Task: estimate the PBEsol on HSE06 geometries result for a pair made of Be at a substitutional site and S at a substitutional site (BeC–SC) in cubic diamond (carbon) (charge -1, spin 1/2, about Cs symmetry, nucleus: S with 3 C at 1.70 to 1.78 Å and 1 Be at 1.76 Å, part of the defect and with the most spin).
Answer: CQ(³³S) 25.0 MHz and integrated spin magnetization in the atom's Voronoi volume 0.212 electrons